DFT results

vanadium ditelluride in P-3m1, constrained to the SnTe2 lattice
functional: PBEsol+DMFT
calculated band gap E_g: 0.00 eV

cadmium pyrophosphate in C2/m
functional: evGW@r²SCAN
calculated band gap E_g: 6.43 eV

Cd7S4TeSe2 in Cm
functional: SOGGA
calculated band gap E_g: 0.34 eV

Ca2ZnNi2 in Immm, +1.6% biaxial strain in (100), no Poisson relaxation
functional: HSEsol
calculated band gap E_g: 0.00 eV

RuCuAl in Fmmm
functional: BLYP
calculated band gap E_g: 0.00 eV

Cu2HgSiSe4 in I-42m, (001)-plane biaxial strain: -1.5%
functional: HSE06 hybrid DFT
calculated band gap E_g: 1.12 eV

BiSeO in I4/mmm, at 4 GPa
functional: N12-SX
calculated band gap E_g: 1.18 eV

CdMn2TiO6 in R3
functional: DFT-LDA
calculated band gap E_g: 0.77 eV

Ag4Al in C2/m
functional: HSE06 hybrid DFT
calculated band gap E_g: 0.00 eV

ordered ZnS0.5Se0.5 in I-42d
functional: HSE06 hybrid DFT
calculated band gap E_g: 2.84 eV

LiTiPdAl in F-43m, constrained to the LiZrPdAl lattice
functional: sX-LDA
calculated band gap E_g: 0.34 eV

ordered Ga0.2Al0.8N in I4/m, +1.5% [001] uniaxial strain
functional: DFT (PBEsol)
calculated band gap E_g: 3.18 eV

CsRbLiInH6 in P3m1, +0.8% biaxial strain in the (0001) plane
functional: HISS+SOC
calculated band gap E_g: 2.95 eV

Rb2SrPb2Se4 in C2/m
functional: r²SCAN0
calculated band gap E_g: 2.45 eV

Ba2SrSb2 in P-3m1
functional: revTPSS
calculated band gap E_g: 0.35 eV

ScNiZn4 in P-6m2, constrained to the YNiZn4 lattice
functional: AM05
calculated band gap E_g: 0.00 eV

Sc4As3Sb in Cmmm
functional: DFT (PBEsol)
calculated band gap E_g: 0.00 eV

WZr3Si3Ge in Pm
functional: HSE06 hybrid DFT
calculated band gap E_g: 0.00 eV

rock-salt calcium selenide in Fm-3m
functional: GW (G0W0@LDA)
calculated band gap E_g: 3.24 eV
experimental value: band gap 3.85 eV (NaCl type, single crystal, 2 K, indirect, X conduction band to Γ valence band)

cristobalite-type PNO in I212121
functional: DD-r²SCANH
calculated band gap E_g: 8.51 eV

MoNb4N5 in P-6m2
functional: mBEEF
calculated band gap E_g: 0.00 eV

SrCoO6I in P312, constrained to the SrRhO6I lattice
functional: DD-RSH-CAM
calculated band gap E_g: 6.21 eV

Ga2NP in R3m, (0001)-plane biaxial strain: -1.5%
functional: DFT-LDA
calculated band gap E_g: 0.00 eV

GaAl4N2As3 in I-4m2, constrained to the GaAl4N2P3 lattice
functional: HSE06 hybrid DFT
calculated band gap E_g: 0.00 eV

zinc-blende GaSb in F-43m, +2.25% shear strain between [110] and [001]
functional: BLYP
calculated band gap E_g: 0.00 eV
experimental value: unstrained GaSb (zinc blende, F-43m): band gap 0.73 eV (300 K, direct)

MgAuZn in Pm, constrained to the MgRhZn lattice
functional: HISS
calculated band gap E_g: 0.00 eV

CaAgZnSi2 in I-4m2
functional: PBEsol+SOC
calculated band gap E_g: 0.00 eV

AgScS2 in P-4m2
functional: CAM-B3LYP
calculated band gap E_g: 5.64 eV

Y3Ga in Pm-3m
functional: HSE06 hybrid DFT
calculated band gap E_g: 0.00 eV

TlPbTeI in R3m
functional: WC
calculated band gap E_g: 1.07 eV

NbVW2 in F-43m
functional: HSE06 hybrid DFT
calculated band gap E_g: 0.00 eV

Ti4NbCo5 in P4/mmm
functional: r2SCAN meta-GGA
calculated band gap E_g: 0.00 eV